First-principles data

Task: estimate the DFT (r2SCAN) result for NiIn3AuAg (No. 139).
Answer: ρ 10.29 g/cm³, mean nearest-neighbour distance 2.844 Å, lattice parameter along the a axis 4.280 Å, length of lattice vector c 24.93 Å, average nearest-neighbor distance around Au (CN = 12) 2.973 Å and average nearest-neighbor distance around In (CN = 12) 3.064 Å

Q: What does DFT (r2SCAN) give for CuPd5Au6In4 (No. 69)?
A: The ρ is 13.69 g/cm³, the mean nearest-neighbour distance is 2.803 Å, the lattice parameter along the a axis is 8.224 Å, the b-axis length is 8.290 Å, the length of lattice vector c is 15.92 Å and the average nearest-neighbor distance around Pd (CN = 12) is 2.882 Å.

Task: estimate the hybrid DFT (HSE06) result for BiSbV2O8 (No. 30).
Answer: ρ 5.794 g/cm³, mean nearest-neighbour distance 1.795 Å, lattice parameter along the a axis 5.323 Å, b-axis length 5.004 Å, length of lattice vector c 12.06 Å and average nearest-neighbor distance around Bi (CN = 8) 2.471 Å

Task: estimate the DFT (r2SCAN) result for Sc2CuAg3Al6 (No. 187).
Answer: ρ 5.115 g/cm³, mean nearest-neighbour distance 2.663 Å, lattice parameter along the a axis 5.316 Å, length of lattice vector c 8.476 Å, average nearest-neighbor distance around Cu (CN = 6) 2.558 Å and average nearest-neighbor distance around Ag (CN = 6) 2.636 Å

Q: What does DFT (r2SCAN) give for In2Ga6As2Bi3Sb3 (C2)?
A: The ρ is 6.219 g/cm³, the mean nearest-neighbour distance is 2.648 Å, the lattice parameter along the a axis is 8.756 Å, the b-axis length is 24.93 Å, the length of lattice vector c is 6.190 Å and the conventional unit cell angle β is 135.0 degrees.

Task: estimate the DFT (r2SCAN) result for W2TiHf2N5 (No. 44).
Answer: ρ 13.15 g/cm³, mean nearest-neighbour distance 2.162 Å, lattice parameter along the a axis 3.093 Å, b-axis length 4.333 Å, length of lattice vector c 15.88 Å and average nearest-neighbor distance around W (CN = 6) 2.190 Å

Task: estimate the DFT (r2SCAN) result for SnPb5O8 (No. 10).
Answer: ρ 9.231 g/cm³, mean nearest-neighbour distance 2.194 Å, lattice parameter along the a axis 6.908 Å, b-axis length 3.380 Å, length of lattice vector c 9.882 Å and conventional unit cell angle β 90.65 degrees

Task: estimate the DFT (r2SCAN) result for Pt5PdCo5Ni (No. 8) (remark: doubtful: the cells may be in different spin or electronic states, so their differences needn't come from the stated change).
Answer: ρ 14.88 g/cm³, mean nearest-neighbour distance 2.615 Å, lattice parameter along the a axis 13.54 Å, b-axis length 3.834 Å and length of lattice vector c 7.339 Å

Task: estimate the hybrid DFT (HSE06) result for ordered AgAl0.5Ga0.5S2 (No. 5).
Answer: ρ 4.248 g/cm³, mean nearest-neighbour distance 2.341 Å, average nearest-neighbor distance around Ga (CN = 4) 2.287 Å and average nearest-neighbor distance around Al (CN = 4) 2.260 Å

Task: estimate the DFT-PBEsol result for Co4Fe4Pd3PtNi4 (No. 12).
Answer: ρ 10.53 g/cm³, mean nearest-neighbour distance 2.531 Å, lattice parameter along the a axis 8.889 Å, b-axis length 10.28 Å, length of lattice vector c 5.062 Å and conventional unit cell angle β 124.5 degrees

Q: What does DFT (r2SCAN) give for TiMn2Co6As6 (R-3)?
A: The ρ is 7.207 g/cm³, the mean nearest-neighbour distance is 2.347 Å, the lattice parameter along the a axis is 6.603 Å, the length of lattice vector c is 17.59 Å, the average nearest-neighbor distance around Ti (CN = 6) is 2.627 Å and the average nearest-neighbor distance around Mn (CN = 6) is 2.692 Å.

Q: What does HSE06+D3 give for Bi4Te3S3 (Pmn21)?
A: The ρ is 6.940 g/cm³, the mean nearest-neighbour distance is 2.739 Å, the lattice parameter along the a axis is 4.145 Å, the b-axis length is 13.23 Å, the length of lattice vector c is 11.48 Å and the average nearest-neighbor distance around S (CN = 3) is 2.804 Å.

Task: estimate the DFT (r2SCAN) result for Sc3Hf2Ti3N8 (No. 12).
Answer: ρ 7.216 g/cm³, mean nearest-neighbour distance 2.191 Å, lattice parameter along the a axis 10.79 Å, b-axis length 6.245 Å, length of lattice vector c 6.244 Å and conventional unit cell angle β 125.2 degrees

Task: estimate the DFT (r2SCAN) result for W4AlIn3O16 (P-1).
Answer: ρ 8.091 g/cm³, mean nearest-neighbour distance 1.967 Å, lattice parameter along the a axis 6.325 Å, b-axis length 7.342 Å, length of lattice vector c 7.355 Å and average nearest-neighbor distance around Al (CN = 6) 1.990 Å

Task: estimate the r2SCAN+D3(BJ) result for Zr2SOH2Br2 (No. 6).
Answer: ρ 4.755 g/cm³, mean nearest-neighbour distance 2.251 Å, average nearest-neighbor distance around S (CN = 6) 2.621 Å and average nearest-neighbor distance around O (CN = 6) 2.237 Å

Task: estimate the DFT (r2SCAN) result for Sr3YPd4 (No. 8).
Answer: ρ 6.243 g/cm³, mean nearest-neighbour distance 2.917 Å, lattice parameter along the a axis 8.201 Å, b-axis length 8.998 Å, length of lattice vector c 5.967 Å and conventional unit cell angle β 110.1 degrees